DFT results

Calculations on tetragonal LiNbCoAl (P42/mmc) with sX-LDA yield a theoretical bandgap energy of 0.00 eV.

With r2SCANh, we obtain for Mo3WSe8 (Pm) (remark: doubtful: it includes the strain energy of another functional's geometry) a total energy with respect to the R3m-ordered phase of 0.750 meV per atom.

Calculations on C14H10Br4FeS9 (P-1) with r2SCAN0 yield a maximum atom-resolved spin moment of 4.102 μ_B.

Calculations on orthorhombic FeCo3Ni4 (Immm) with r2SCAN yield a longest Co–X distance (X = first-shell neighbor) of 2.518 angstrom.